Calculations on the band of the rock of CH3 bonded to C (mixed with the skeletal bend at N bonded to two C and Hf; Hf-N stretch of N bonded to two C and Hf; the 6th highest in wavenumber of 7 such; one mode per cell) at the reacting site after the step O-H* + Hf(NEt2)4 → O-Hf(NEt2)3* + HNEt2 on α-cristobalite SiO2(101) with 4.9 single silanols per nm² (1.6 nm² cell) with rev-vdW-DF2 (remark: not checked against measurements; the product may have lower forms) yield an IR intensity per cell from the dynamic dipole normal to the surface of 1.0 km/mol.

Calculations on the band of the symmetric C-H stretch of CH3 bonded to Si (the lower in wavenumber of 2 such; one mode per cell) at the reacting site after the step SiMe2(NMe2)2 → SiMe2(NMe2)* + NMe2* on clean (-111) facet of m-HfO2 (cell area 1.3 nm²) with rev-vdW-DF2 (remark: not checked against measurements; the product may have lower forms) yield an IR intensity per cell from the dynamic dipole normal to the surface of 11 km/mol.

Calculations on the band of the Si-Cl stretch of Cl bonded to Si (one mode per cell) at the reacting site before the step Cl* + H* → HCl(g) (at neighbouring atoms of two dimers in one row (Si-Cl and C-H)) on (2×1)-reconstructed Si(001) with all other surface sites left bare (cell area 2.4 nm²) with PBEsol (remark: not checked against measurements) yield an IR intensity per cell from the dynamic dipole normal to the surface of 29 km/mol.

Calculations on the band of the rock of CH3 bonded to three Ru (the higher in wavenumber of 2 such; one mode per cell) at the reacting site after the step AlMe2(OiPr) → AlMe(OiPr)* + Me* on bare ruthenium (0001) substrate (cell area 1.0 nm²) with PBEsol (remark: not checked against measurements; the product may have lower forms) yield an IR intensity per cell from the dynamic dipole normal to the surface of 0.1 km/mol.

With PBEsol, we obtain for the band of the rock of CH3 bonded to Si (mixed with the antisymmetric Si-C stretch of CH3 bonded to Si; the 3rd highest in wavenumber of 4 such; 2 modes per cell) at the reacting site after the step SiMe3(NMe2) → SiMe3* + NMe2* on clean InP(110) (cell area 1.5 nm²) (remark: not checked against measurements; the product may have lower forms) an IR intensity per cell from the dynamic dipole normal to the surface of 1.0 km/mol.

With rev-vdW-DF2, we obtain for the band of the antisymmetric Ga-N stretch of NH bonded to three Ga (11 modes per cell) on GaN(10-10), with one F on each top Ga and one H on each top N (cell area 1.0 nm²) (remark: not checked against measurements; less sure, as it couples to atoms that were held) an IR intensity per cell from the dynamic dipole normal to the surface of 3.4 km/mol.

Calculations on the band of the bend of NH bonded to C and two Mo (mixed with the bend of CH bonded to two C and Mo; the 3rd highest in wavenumber of 3 such; one mode per cell) at the reacting site after the step aniline → NHPh* + H* (aniline dissociates at a bond to H) on bare molybdenum (110) substrate (cell area 1.1 nm²) with r2SCAN+rVV10 (remark: not checked against measurements; the product may have lower forms) yield an IR intensity per cell from the dynamic dipole normal to the surface of 0.4 km/mol.

With PBEsol, we obtain for the band of the rock of CH3 bonded to C (mixed with the C-C stretch of CH3 bonded to C; the 3rd highest in wavenumber of 4 such; 4 modes per cell) at the reacting site after the step N-H* + Mo(NtBu)2(NMe2)2 → N-Mo(NtBu)2(NMe2)* + HNMe2 on β-Si3N4(0001) with 6.0 NH2/nm² and 6.0 NH/nm² (cell area 1.5 nm²) (remark: not checked against measurements; the product may have lower forms; rough, from few k-points) an IR intensity per cell summed over both in-plane directions of 25 km/mol.

Calculations on the band of the bend of CH bonded to two C and Co (mixed with the skeletal bend at CH bonded to two C and Co; the 6th highest in wavenumber of 6 such; 5 modes per cell) at the reacting site after the step CoCp(CO)2 → Co(C5H5)(CO)* + CO* on bare rhodium (111) substrate (cell area 1.0 nm²) with rev-vdW-DF2 (remark: not checked against measurements; the product may have lower forms) yield an IR intensity per cell from the dynamic dipole normal to the surface of 29 km/mol.

Calculations on the band of the rock of NH2 bonded to Hf (mixed with the antisymmetric Hf-N stretch of NH2 bonded to Hf; the higher in wavenumber of 2 such; one mode per cell) at the reacting site before the step N-H* + N-Hf(NH2)3* → (N)2Hf(NH2)2* + NH3 (earlier: HfCl4 binds at N-H and loses Cl as HCl, then NH3 replaces the grafted group's Cl with NH2, releasing HCl (three times)) on saturated AlN(10-10) with one Al–NH2 bond per topmost Al and one N–H bond per topmost N (cell area 0.9 nm²) with rev-vdW-DF2 (remark: not checked against measurements) yield an IR intensity per cell from the dynamic dipole normal to the surface of 5.1 km/mol.

With r2SCAN+rVV10, we obtain for the band of the bend of CH bonded to two C (mixed with the C-C stretch of CH bonded to two C; bend of CH bonded to two C and Ru; the highest in wavenumber of 6 such; one mode per cell) at the reacting site after the step RuCp2 → Ru(C5H5)* + C5H5* on bare Al(111) (1.1 nm² cell) (remark: not checked against measurements; the product may have lower forms) an IR intensity per cell from the dynamic dipole normal to the surface of 0.0 km/mol.

With PBEsol, we obtain for the band of the antisymmetric Al-C stretch of CH3 bonded to Al (mixed with the skeletal bend at Al bonded to two C and two O; one mode per cell) at the reacting site before the step AlMe2* → AlMe* + Me* (earlier: AlMe3 monomer dissociates at its bond to Me) on a-InGaZnO4, bare surface (cell area 1.2 nm²) (remark: not checked against measurements; one small patch, and a learned potential made the glass) an IR intensity per cell from the dynamic dipole normal to the surface of 1.7 km/mol.

Calculations on the band of the bend of OH bonded to Hf and two Zr (mixed with the bend of OH bonded to two Zr; the higher in wavenumber of 2 such; one mode per cell) at the reacting site after the step O-H* + HfCl4 → O-HfCl3* + HCl on hydroxylated monoclinic ZrO2(001), with 7.5 bridging OH per nm² (1.1 nm² cell) with rev-vdW-DF2 (remark: not checked against measurements; the product may have lower forms) yield an IR intensity per cell from the dynamic dipole normal to the surface of 60 km/mol.

Calculations on the band of the antisymmetric deformation of CH3 bonded to Si (6 modes per cell) at the reacting site after the step SiMe3(NMe2) → SiMe3* + NMe2* on W(110) bearing 0.5 ML O at threefold hollow sites in a (2×1) arrangement (cell area 1.1 nm²) with PBEsol (remark: not checked against measurements; the product may have lower forms) yield an IR intensity per cell from the dynamic dipole normal to the surface of 7.2 km/mol.

With PBEsol, we obtain for the band of the antisymmetric C-H stretch of CH3 bonded to N (the higher in wavenumber of 2 such; 3 modes per cell) at the reacting site after the step S-H* + Hf(NMe2)4 → S-Hf(NMe2)3* + HNMe2 on (2×1)-reconstructed Ge(100) surface with each dimer capped by one SH and one H and all SH on the same side of the row (cell area 1.3 nm²) (remark: not checked against measurements; the product may have lower forms) an IR intensity per cell from the dynamic dipole normal to the surface of 2.0 km/mol.

Calculations on the band of the C-H stretch of CH3 bonded to N (the highest in wavenumber of 3 such; 3 modes per cell) at the reacting site after the step O-H* + Hf(NMe2)4 → O-Hf(NMe2)3* + HNMe2 on hydroxylated MgO(111), with 13.1 bridging OH per nm² (0.9 nm² cell) with PBEsol (remark: not checked against measurements; the product may have lower forms; rough, from few k-points) yield an IR intensity per cell summed over both in-plane directions of 57 km/mol.